Simulation summary

At the GGA-PBEsol level, CsSn2AsBr2 (space group P-6m2) shows a bulk modulus K of 31 GPa.

At the MACE-MPA-0+D3(BJ) (machine-learned potential) level, ordered AlTe0.25Se0.5S0.25 (space group P3m1) (with the lattice vectors of Ga4TeSe2S) shows a bulk modulus K of 26 GPa.

At the DFT-LDA level, B2 ScPt (space group Pm-3m) shows a bulk modulus K of 163 GPa.

At the MACE-MPA-0 (machine-learned potential) level, Ni5Si3 (space group Cmmm) shows a bulk modulus K of 183 GPa.

According to GFN1-xTB (tight binding), HfSi3C4 (space group P3m1) has a bulk modulus K of 163 GPa.

At the PET-OMAD-S (machine-learned potential) level, ZrNb2PdSi4 (space group Pm) shows a bulk modulus K of 161 GPa.

According to GGA-PBEsol, ZrVC2 (space group P4/mmm) has a bulk modulus K of 259 GPa.

According to SevenNet-l3i5 (machine-learned potential), HfMoC (space group P3m1) has a bulk modulus K of 214 GPa.

According to EAM (force field), FeCoNi2 (space group Pmm2) has a bulk modulus K of 160 GPa.

According to SevenNet-l3i5 (machine-learned potential), Zr4SiO10 (space group R-3m) has a bulk modulus K of 235 GPa.

At the PET-OMat-S (machine-learned potential) level, MnFe2Pt4Ni5 (space group Pmm2) shows a bulk modulus K of 177 GPa.

According to SevenNet-l3i5 (machine-learned potential), AgCrZrSe4 (space group P2/m) has a bulk modulus K of 45 GPa.

At the GFN1-xTB (tight binding) level, ordered GaP0.25As0.75 (space group Amm2) (with the lattice vectors of In4PAs3) shows a bulk modulus K of 26 GPa.

At the PET-OMat-S (machine-learned potential) level, Heusler TiCo2Mn (space group Fm-3m) shows a bulk modulus K of 148 GPa.

According to GGA-PBE, PdCo3 (space group Pm-3m) has a bulk modulus K of 189 GPa.

At the r²SCAN level, rock-salt ThC shows a bulk modulus K of 138 GPa. Measurements on it find a bulk modulus of 125 GPa.